{"formula": "adsorbate-free Cu(111)", "case": "C atom (in C5H5Ru; bonded to H, 2 C and Ru; one of 5 alike) of the adsorbed product of the step RuCp2 → Ru(C5H5)* + C5H5*, coverage 1.14 per nm²", "xc": "r2SCAN on r2SCAN+rVV10 geometries", "remark": "the product may have lower forms", "C Bader charge (ground state) [e]": -0.11, "C Bader charge (core-hole state, incl. hole charge) [e]": -1.22, "Bader electron gain ΔN of the adsorbate in response to core ionization (overestimates the transferred charge)": 0.91, "CLS_max − CLS_min for C 1s over like atoms (initial state) [eV]": 0.05}
{"formula": "gas-phase dissociative ionization e⁻ + MoO(OMe)2 → MoO(OMe)⁺ + OCH3 + 2 e⁻", "xc": "CCSD(T)//ωB97X-D3(BJ)", "remark": "not checked against measurements; some of this molecule's thresholds have a large triples correction; a ground state's spin is unsure", "Eth (thermochemical, 0 K) [eV]": 11.72}
{"formula": "non-crystalline In–Ga–Zn oxide with [In]:[Ga]:[Zn] = 1:1:4", "case": "In atom (bonded to 5 O; 2.62 Å from the defect) at an O vacancy (charge +2; the missing O was bonded to 2 In, 1 Ga and 1 Zn; nearest metals In at 1.9 Å, Zn at 2.0 Å, Ga at 2.4 Å, In at 2.6 Å and Zn at 3.2 Å)", "xc": "HSE06 on r2SCAN geometries", "remark": "such values missed their lab check, which had only other elements; a learned potential made the glass", "QCC C_Q for In-115 [MHz]": -491}
{"formula": "regular Si-O bond near the interface of nitrided SiO2 on 4H-SiC(11-20)", "case": "0.7 Å into the amorphous SiO2 from interface 1, total charge 0, reaction: Si-O + HF → Si-F + H-O", "xc": "DFT (r2SCAN)", "remark": "one path at one site in one model; an end point may not be fully relaxed; only H's modes are counted, with one too many at the saddle; not checked against measurements", "vibrational zero-point term in the forward activation barrier for ¹H [eV]": -0.068, "forward-barrier shift from zero-point motion with deuterium [eV]": -0.048, "zero-point shift of the backward barrier, protium [eV]": -0.084, "zero-point energy correction to the reverse barrier for deuterium [eV]": -0.060, "ZPE(final state) − ZPE(initial state), H isotope [eV]": 0.016, "ZPE correction to ΔE_rxn with D in place of H [eV]": 0.012}
{"formula": "wurtzite AlN with Mg on 25% of the cation sites and V on 12.5% of the cation sites", "case": "stress-free, one quasi-random Al30Mg12V6N48 cell", "xc": "DFT (r2SCAN)", "remark": "the same calculation in r2SCAN+rVV10 missed its lab check; the gap is narrow, which makes responses unsure", "kt^2 [%]": 8.6}
{"formula": "Si–O bond rupture in the SiF₃-OSi(NH₂)₃ cluster model of silicon oxynitride on acid hydrolysis by H₃O⁺ in aqueous medium", "case": "3 further explicit waters, etchant at 1 mol/L, associative path", "xc": "ωB97M-V/SMD//B3LYP-D4", "remark": "this method missed its lab check; the change with temperature is unreliable", "activation free energy at 80 °C (largest rise from the reactants or any earlier minimum) [kJ mol⁻¹]": 28.4, "log₁₀(k_TST/s⁻¹) per bond (80 °C, [etchant] = 1 M)": 8.7, "activation free energy at 160 °C (largest rise from the reactants or any earlier minimum) [kJ mol⁻¹]": 33.1, "log₁₀(k_TST/s⁻¹) per bond (160 °C, [etchant] = 1 M)": 9.0}
{"formula": "layer of adsorbed (CH₃)₃CN on silicon-terminated Mo₃Si (110)", "case": "1.35 nm² cell", "xc": "r2SCAN+rVV10//rev-vdW-DF2", "remark": "not checked against measurements", "average formation energy per adsorbate at a coverage of 0.7 nm⁻², relative to gas-phase CH₄, NH₃ and H₂ [eV]": 2.23, "average formation energy per adsorbate at a coverage of 1.5 nm⁻², relative to gas-phase CH₄, NH₃ and H₂ [eV]": 2.21, "average formation energy per adsorbate at a coverage of 2.2 nm⁻², relative to gas-phase CH₄, NH₃ and H₂ [eV]": 2.22, "average formation energy per adsorbate at a coverage of 3.0 nm⁻², relative to gas-phase CH₄, NH₃ and H₂ [eV]": 2.35, "average formation energy per adsorbate at a coverage of 3.7 nm⁻², relative to gas-phase CH₄, NH₃ and H₂ [eV]": 2.83}
{"formula": "gaseous VCl3(NHMe)", "case": "name: trichloro(methylamido)vanadium", "xc": "ωB97M-V//ωB97X-D3(BJ)", "remark": "the ion is at best metastable", "cation relaxation energy (E_relaxed − E_neutral geometry) [eV]": -0.27}
{"formula": "rearranged form of fluorinated rutile TiO2(110), with terminal F and bridging F, after adsorbing 1.7 HF per nm²", "case": "removal of one surface atom as H2O(g), 1.15 nm² cell", "xc": "r2SCAN+rVV10", "remark": "not checked against measurements; a rebuilt layer, which a real surface needn't reach; an upper bound; sensitive to the slab's thickness", "removal energy at the easiest site found, with any ligands taken from the surface [eV]": 1.90}
{"formula": "an isolated pair of neutral P and Co atoms", "case": "lowest electronic state found, head-on collision, by centre-of-mass energy", "xc": "scalar-relativistic PBE0", "remark": "not checked against measurements", "closest-approach distance at 1 eV [Å]": 1.592, "closest-approach distance at 3 eV [Å]": 1.505, "closest-approach distance at 10 eV [Å]": 1.330, "closest-approach distance at 30 eV [Å]": 1.118, "closest-approach distance at 100 eV [Å]": 0.877, "closest-approach distance at 300 eV [Å]": 0.680}
{"formula": "aluminum–ligand bond scission Al(CH₃CH(CH₂)CH₃)(CH₂CHCH₂)* → Al(CH₂CHCH₂)* + CH₃CH(CH₂)CH₃* on Al/Ni-terminated NiAl(110)", "xc": "RPBE//rev-vdW-DF2", "forward activation barrier from the adsorbed reactant [eV]": 0.83}
{"formula": "a-Ga-Zn-O (cation ratio Ga:Zn = 5:1)", "case": "Ga atom (bonded to 4 O; to 5 O without the defect; 2.22 Å from the defect) at an O vacancy holding two H (charge +2; as one H on metal and a hydroxyl; the missing O was bonded to 3 Ga; nearest metals Ga at 1.8 Å, Ga at 1.9 Å, Ga at 2.2 Å, Ga at 3.4 Å and Ga at 3.7 Å)", "xc": "DFT (r2SCAN)", "remark": "not checked against measurements; a learned potential made the glass; without the cell's charged background, about 0.2 eV higher per unit of positive charge; with the core hole its sign may differ", "Ga 1s BE shift (initial state only) vs. mean Ga BE of the defect-free film [eV]": 0.74, "Ga 1s binding energy shift in the initial-state approximation, relative to the same atom without the defect [eV]": 0.22}
{"formula": "isolated neutral Sc–Fe atom pair", "case": "lowest electronic state found, relative to the separate atoms", "xc": "scalar-relativistic Hartree-Fock", "remark": "not checked against measurements", "interaction energy at a separation of 1.1 Å [eV]": 39.98, "interaction energy at a separation of 1.2 Å [eV]": 26.78, "interaction energy at a separation of 1.3 Å [eV]": 18.62, "interaction energy at a separation of 1.4 Å [eV]": 13.39, "interaction energy at a separation of 1.5 Å [eV]": 10.21, "interaction energy at a separation of 1.6 Å [eV]": 7.996}
{"formula": "bond scission of adsorbed CH₃N(C)CH₃ that gives CH₃N(C)CH₂* and H* on ruthenium (0001)", "xc": "harmonic transition-state theory on r2SCAN+rVV10//rev-vdW-DF2", "remark": "the same calculation in rev-vdW-DF2 missed its lab check on barriers", "lg(k_fwd/s⁻¹) at 200 °C": 5.1, "lg(k_fwd/s⁻¹) at 300 °C": 6.4, "lg(k_fwd/s⁻¹) at 400 °C": 7.3, "300 °C reverse rate constant per site at unit coverages, log10(k/s⁻¹)": 5.4}
{"formula": "bare C54-phase TiSi₂(001)", "case": "Si atom (in Cl3Si; bonded to 3 Cl, and to Si of the surface) of reacted SiCl4 (split into Cl3Si (on Si and Ti) and Cl (on Ti)), coverage 0.64 per nm²", "xc": "RPBE ΔSCF on r2SCAN+rVV10 geometries", "remark": "its lab check passed, but had no case like this; the thin slab distorts; the surface is metastable, as it has a lower form; other products may be lower", "silicon 2p3/2 electron binding energy below the Fermi level after calibration against a single experimental peak [eV]": 101.97, "XPS chemical shift of Si 2p3/2 from the substrate component [eV]": 2.89}
{"formula": "silicon (100) surface in the 2×1 reconstruction with one hydrogen atom bonded to each dimer atom", "case": "surface Si atom (bonded to 3 Si, and to C of the adsorbate; level with the adsorbate-free surface's top heavy atom) beside reacted CH2 (turned into CH3 (with H from the slab, on Si)), coverage 0.85 per nm²", "xc": "r2SCAN on r2SCAN+rVV10 geometries", "remark": "other products may be lower", "Si Bader charge (ground state) [e]": 0.78, "Si Bader charge (core-hole state, incl. hole charge) [e]": -0.68}
{"formula": "W(110), with half a layer of O in threefold hollows (2×1)", "case": "etch step *W + *OH + HF(g) → *W-F + H2O(g) (HF turning OH into H2O; once the site has reacted with 1 HF), 1.13 nm² cell", "xc": "RPBE//r2SCAN+rVV10", "remark": "not checked against measurements; a better way to the gas may need less", "energy of the desorbed gaseous product relative to its adsorbed state [eV]": 0.28}
{"formula": "hydroxylated m-HfO₂(1̄11) with 2.3 terminal and 2.3 bridging OH groups per nm²", "case": "band of the C-O stretch of CO bonded to Mo (the higher in wavenumber of 2 such; one mode per cell) at the reacting site after the step Mo(CO)6 → Mo(CO)5* + CO, 1.3 nm² cell", "xc": "r2SCAN+rVV10", "remark": "not checked against measurements; the product may have lower forms", "infrared intensity I⊥ (per cell, field perpendicular to the surface plane) [km/mol]": 160}
{"formula": "HfCp adsorbed on Si-terminated HfSi(210) (axes b < c < a)", "xc": "RPBE//rev-vdW-DF2", "remark": "the same calculation in rev-vdW-DF2 missed its lab check", "formation energy w.r.t. Hf(s) + CH₄(g) + H₂(g) [eV]": 5.71}
{"formula": "amorphous Si3N4 with 4.3 NH2 and 4.3 NH per nm²", "case": "MoO2Br2 adsorbed, 1.16 nm² cell, gas at 10 Pa", "xc": "transition-state theory on HSE06-D3(BJ)//r2SCAN+rVV10", "remark": "not checked against measurements; one patch of a glass that a learned potential made; the slab has a lower form", "log10 θeq of the intact molecule at 250 °C, neglecting reactions": 0.0}
{"formula": "AlF_ads + H_ads → Al_ads + HF_ads on the (110) surface of molybdenum", "xc": "RPBE//rev-vdW-DF2", "remark": "this method puts whole depositions too far uphill", "reaction energy at infinite separation of the adsorbed species [eV]": 2.41}
{"formula": "a-InGaZnO₄", "case": "O atom (neighbours Ga at 1.80 Å (which has 4 O), Zn at 1.86 Å (4 O), In at 2.18 Å (6 O); 2.37 Å from the defect) at interstitial H (charge 0; as H on metal; nearest metals Zn at 1.9 Å, In at 2.7 Å, Ga at 2.9 Å, Ga at 3.2 Å and In at 3.2 Å)", "xc": "HSE06 on r2SCAN geometries", "remark": "a learned potential made the glass; the structure isn't a minimum in HSE06; this form is never the stable one in HSE06", "spin-up minus spin-down s-electron count in the atomic PAW sphere [electrons]": 0.005, "p spin population ρp inside the atom's PAW sphere [electrons]": 0.117}
{"formula": "aqueous reaction Sn(OH)₃-OSi(OH)₃ + F⁻ (Sn–O cleavage, Sn silicate cluster model)", "case": "3 further explicit waters, etchant at 1 mol/L, a path on which the metal first binds the new group", "xc": "LC-ωPBE-D3(BJ)/SMD//B3LYP-D4", "remark": "this method missed its lab check; the change with temperature is unreliable; the metal has fewer neighbors than in many solids, so may react far more easily than its film; the metal may hold too few waters; ωB97M-V's barriers on metals are below measured ones; forms with a further bridge, which can be much lower, were left out", "log₁₀(k_TST/s⁻¹) per bond (80 °C, [etchant] = 1 M)": 7.7}
{"formula": "the third transition state in the aqueous cleavage of the P-O bond of PO(OH)2-OSi(OH)3 (a cluster model of phosphosilicate glass) by water", "case": "3 further explicit waters, in pure water, associative path; at this point: P-O breaks and H transfer", "xc": "B3LYP-D4/C-PCM", "interatomic distance r(P-O) for the bond to the departing group [Å]": 2.163, "magnitude of the imaginary wavenumber [cm⁻¹]": 176}